{"compound": "the reaction Al(C2H5)3I* → Al(C2H5)3* + I* on Al/Cu-terminated θ-CuAl2(101)", "method": "optB88-vdW//rev-vdW-DF2", "remark": "the same calculation in rev-vdW-DF2 missed its lab check; only an estimate, as no saddle converged", "activation barrier from the adsorbed reactant [eV]": 0.18}
{"compound": "NH2 adsorbed on the Ru(10-15) surface at an ethylbenzene precoverage of 1.8 nm⁻²", "system": "1.69 nm² cell, PhEt: ethylbenzene", "method": "r2SCAN+rVV10//rev-vdW-DF2", "remark": "the same calculation in rev-vdW-DF2 missed its lab check on clean surfaces; the clean surface's cell may differ in width", "change in adsorption energy from the clean surface (positive if weaker) [eV]": 0.22}
{"compound": "Y/W co-doped tetragonal HfO2 (P42/nmc) with 6.25% Y and 3.12% W on the cation sites", "system": "zero stress, one Hf29Y2WO64 special quasirandom structure (SQS)", "method": "DFT-r2SCAN", "remark": "the same calculation in r2SCAN+rVV10 missed its lab check", "energy relative to the polar Pca21 phase [meV per formula unit]": 49.4}
{"compound": "monoclinic HfO2", "system": "Os substitutional on Hf, charge -3, spin 1/2, about C1 symmetry, nucleus: Os with 4 O at 1.97 to 2.09 Å and 1 Hf at 2.62 Å, part of the defect and with the most spin", "method": "DFT-HSE06", "remark": "transition-metal guests' couplings missed their lab check; this charge is never the stable one; much of the isotropic part may be the PAW potential's error; the PAW potential made test molecules' isotropic parts too large; the orbital term is left out, and may be large; the isotropic part lacks core polarization; in a test radical the isotropic part was over 25% off the all-electron value", "principal ¹⁸⁹Os hyperfine value (smallest in size) [MHz]": -205, "principal ¹⁸⁹Os hyperfine value (middle in size) [MHz]": -219, "principal ¹⁸⁹Os hyperfine value (largest in size) [MHz]": -436}
{"compound": "ordered GeSe0.75S0.25", "space_group": "P-1, No. 2", "system": "vanadium substitutional on Ge, at the 2i position of the ordered alloy, a site surrounded by 1 S and 2 Se atoms at 2.53 Å on average", "method": "r2SCAN+rVV10", "unpaired electrons (charge +1)": 2, "unpaired electrons (charge 0)": 3, "local moment on the V atom (charge +1, in its PAW sphere) [μB]": 2.24, "local moment on the V atom (charge 0, in its PAW sphere) [μB]": 2.49}
{"compound": "N_O defect near the polar-face SiO2/4H-SiC interface", "system": "d = 0.9 Å into a-SiO2 from interface 1, 4H-SiC(0001) Si face / a-SiO2, 2 Si nearest neighbors", "method": "TASK", "remark": "one site in one model; the same calculation in HSE06 missed its lab check", "transition level above valence band of 4H-SiC (0/-1) [eV]": 0.61}
{"compound": "TiO2 in its bulk form", "space_group": "P42/mnm", "system": "etch reaction TiO2(s) + 4 CH3SH(g) → Ti(SCH3)4(g) + 2 H2O(g)", "method": "RPBE//r2SCAN+rVV10", "remark": "only r2SCAN+rVV10 has a lab check's verdict", "overall reaction energy per atom removed [eV]": 1.58}
{"compound": "bare Cu(111)", "system": "Si atom (bonded to 4 O) of intact adsorbed Si(OEt)4, coverage 0.67 per nm²", "method": "r2SCAN on r2SCAN+rVV10 geometries", "Bader charge of Si (ground state) [e]": 3.19, "Bader charge of Si (with the core hole, counting its charge) [e]": 3.39, "adsorbate's gain of Bader electrons with the core hole (which overstates the charge transfer)": 0.33}
{"compound": "SiH3CH3* → CH3* + SiH3* on the Co/Si-terminated CoSi(100) surface with 0.6 iPr-dad nm⁻² preadsorbed", "system": "1.56 nm² cell, iPr-dad: 1,4-diisopropyl-1,4-diazabutadiene", "method": "RPBE//rev-vdW-DF2", "remark": "not checked against measurements; an adsorbed state may be short-lived; it may split as it lands", "reaction energy (each species adsorbed separately) [eV]": 0.08}
{"compound": "hydroxylated monoclinic ZrO2 (001) surface with a bridging-OH density of 7.5 nm⁻²", "system": "recoil ejection of OH from the surface, OH launched as a whole with 7.275 eV along the outward normal, its O having 2 bonds to surface Zr and lying 0.48 Å below the outermost atom, 1.07 nm² surface cell, T = 0 K, single trajectory", "method": "r2SCAN molecular dynamics", "kinetic energy of the OH along the normal (at 62.1 fs) [eV]": 1.21}
{"compound": "non-crystalline In-Ga oxide of metal composition In:Ga = 1:1", "system": "In atom (bonded to 6 O at 2.07 to 2.45 Å), non-defective cell, melt-quench realization 7", "method": "r2SCAN with semicore states", "remark": "such values missed their lab check, which had only other elements; a learned potential made the glass", "quadrupole coupling C_Q of ¹¹⁵In [MHz]": 217}
{"compound": "wurtzite GaN co-doped with Sr (4.17% of cation sites) and Hf (4.17% of cation sites)", "system": "zero stress, single Ga44Sr2Hf2N48 SQS, homogeneous polarization switching via the nonpolar h-BN-like phase", "method": "r2SCAN+rVV10", "remark": "not checked against measurements", "switching barrier [meV per formula unit]": 430.0, "energy of the reversed state relative to the start, with the dopants left in place [meV per formula unit]": 6.7, "spontaneous polarization (half the charge switched along c) [μC/cm²]": 128.9}
{"compound": "wurtzite GaN", "space_group": "P63mc", "system": "F on N's site next to Mn on Ga's site, charge -1, spin 5/2, about C1 symmetry, nucleus: Ga with 3 N at 1.96 to 2.03 Å and 1 F at 2.13 Å, 3.17 Å from the atom with the most spin", "method": "DD-PBE0 on HSE06 geometries", "quadrupole coupling eQVzz/h of ⁶⁹Ga [MHz]": 23.7, "net spin on the atom (in its Voronoi cell) [electrons]": 0.030}
{"compound": "hydroxylated α-Al2O3(0001), with 15.3 bridging OH per nm²", "system": "band of the antisymmetric Hf-O stretch of O bonded to two Al and Hf (mixed with the bend of OH bonded to two Al; skeletal bend at Al bonded to six O; the lower in wavenumber of 2 such; one mode per cell) at the reacting site after the step O-H* + (O)2HfCl2* → (O)3HfCl* + HCl (earlier: HfCl4 binds at O-H and loses Cl as HCl, then the grafted group loses Cl as HCl to another O-H), 1.4 nm² cell", "method": "rev-vdW-DF2", "remark": "such values missed their lab check in r2SCAN+rVV10; the product may have lower forms; less sure, as it couples to atoms that were held", "harmonic wavenumber [cm-1]": 742}
{"compound": "SiH2Cl2 adsorbed on Si-terminated NbSi2(10-12) precovered with 16.3 F per nm²", "system": "surface cell area 1.53 nm²", "method": "rev-vdW-DF2", "remark": "the surface itself rearranges; the layer rearranges into a lower form than its reference; it may split as it lands; may include a further rebuilding of the surface", "net Bader charge on the adsorbate [e]": 0.10, "work function change on adsorption [eV]": -0.27, "highest harmonic wavenumber of the adsorbate [cm-1]": 2228}
{"compound": "phosphosilicate glass with one P to eight Si (modelled as Si32P4O74)", "system": "reaction P=O + HCl → P(Cl)-OH of one molecule with one P=O bond, at one 1.45 Å bond picked for a low transition state, with the attacked P bonded to 4 O, and the double bond's O to 1 P", "method": "PBE0-D3(BJ) on r2SCAN+rVV10 geometries", "remark": "the same calculation in r2SCAN+rVV10 missed its lab check on reaction energies; the glass is a bond-switching model", "reaction energy (from the free gas and the empty glass, negative if favourable) [eV]": 0.72}
{"compound": "product complex for the gas-phase ligand-exchange reaction Ga(C2H5)(CH3)2 + Zn(C2H5)2 → Ga(C2H5)2(CH3) + Zn(C2H5)(CH3)", "system": "singlet state", "method": "PW6B95-D3(BJ)//ωB97X-D3(BJ)", "remark": "not checked against measurements", "enthalpy at 298 K relative to the separated reactants [kJ/mol]": -35.3}
{"compound": "hexagonal La2O3", "space_group": "P-3m1", "system": "Si on La's site next to a vacancy of O, charge 0, spin 1/2, on the O site with 4 La at a mean 2.39 Å, about Cs symmetry, nucleus: La with 6 O at 2.33 to 2.83 Å, 3.87 Å from the atom with the most spin", "method": "r2SCAN on HSE06 geometries", "remark": "hardly checked against measurements for such a metal; this charge is never the stable one; the orbital term is left out, and may be large; the isotropic part lacks core polarization", "isotropic ¹³⁹La hyperfine coupling a [MHz]": 194, "axial ¹³⁹La hyperfine coupling b (A∥ = a + 2b) [MHz]": 5.77}
{"compound": "dissociation of adsorbed RhF6 into adsorbed RhF5 and F on NH-precovered Rh(111) (6.0 NH per nm²)", "system": "surface cell area 1.01 nm²", "method": "r2SCAN+rVV10//rev-vdW-DF2", "remark": "the same calculation in rev-vdW-DF2 missed its lab check on clean surfaces' barriers; the layer rearranges into a higher form than its reference, and a lower one may exist; the slab's lower magnetic state isn't used; it binds differently on the clean surface", "energy of the transition state less that on the clean surface, both relative to the gas [eV]": -0.23}
{"compound": "amorphous 3:2:1 indium-gallium-zinc oxide", "system": "O atom (neighbours Ga at 1.88 Å (which has 4 O), Ga at 1.95 Å (5 O), In at 2.18 Å (6 O), Zn at 2.22 Å (5 O); 3.56 Å from the defect) at interstitial H (charge -1; as H on metal; nearest metals Ga at 1.6 Å, Zn at 1.8 Å, Ga at 2.9 Å, Ga at 3.2 Å and In at 3.4 Å)", "method": "LAK on r2SCAN geometries", "remark": "such values missed their lab check; a learned potential made the glass; usually not the lowest form at this charge", "quadrupole coupling C_Q of ¹⁷O [MHz]": 3.43, "field-gradient asymmetry η": 0.66}
{"compound": "zinc blende GaAs", "system": "Rh substitutional on Ga, most favourable atomic arrangement for each defect charge", "method": "DD-r2SCAN", "remark": "the spin is unsure", "transition level above valence band (+1/0) [eV]": 0.39, "pressure coefficient of the transition level's height above the valence band (+1/0) [meV/GPa]": 0, "pressure coefficient of the transition level's depth below the conduction band (+1/0) [meV/GPa]": 114}
{"compound": "h-BN", "space_group": "P63/mmc", "system": "vacancy of B next to interstitial H, at the measured lattice, charge -2", "method": "DFT-r2SCAN", "remark": "such values missed their lab check, which had only other elements", "initial-state B 1s binding-energy shift from the perfect crystal (one atom 3.0 Å from the defect's centre) [eV]": -1.59, "initial-state B 1s binding-energy shift from the perfect crystal (one atom 3.3 Å from the defect's centre) [eV]": -1.66}
{"compound": "bare molybdenum (110) substrate", "system": "band of the rock of CH3 bonded to Si (mixed with the rock of CH3 bonded to Mo and Si; the lower in wavenumber of 2 such; one mode per cell) at the reacting site before the step F* + SiMe3* → SiMe3F (earlier: SiMe3F dissociates at its bond to F), cell area 1.1 nm²", "method": "DFT-PBEsol", "remark": "not checked against measurements", "infrared intensity (per cell, field normal to the surface) [km/mol]": 2.0}
{"compound": "ordered Ga0.25Al0.75P", "space_group": "P-43m, No. 215", "system": "Br substitutional on P, ordered phase of the alloy", "method": "DFT-HSE06", "remark": "may be too deep; a charge may not be stable; a less sure level", "transition level above valence band (+2/+1) [eV]": 1.80, "transition level below conduction band (+2/+1) [eV]": 0.51, "transition level above valence band (+1/0) [eV]": 1.85, "transition level below conduction band (+1/0) [eV]": 0.45}